First-principles data

Task: estimate the RPBE//r2SCAN+rVV10 result for the reaction Ge2H6(g) → GeH3* + GeH3* (dissociative adsorption) at the two atoms of one dimer (bare Si and bare Si) on pseudomorphic Si0.25Ge0.75(001)-2×1 on the Si lattice (−3.0% strain), with co-adsorbed H on sites surrounding the reaction site (lateral cell area of 2.36 nm²) (remark: r2SCAN+rVV10 missed its lab check on barriers; a lower path may exist; one random arrangement of the alloy).
Answer: activation barrier (from the adsorbed state) 0.77 eV, transition-state energy (relative to the separated reactants) 1.00 eV, reverse barrier 2.74 eV and overall barrier (largest rise from any state to a later one) 1.00 eV

Task: estimate the binary-encounter-Bethe (BEB) theory on G0W0 levels//ωB97X-D3(BJ) result for gaseous SeH(SiH3) (name: hydrido(silyl)selenium) (remark: this method missed its lab check).
Answer: peak total electron-impact ionization cross section 9.58 Å²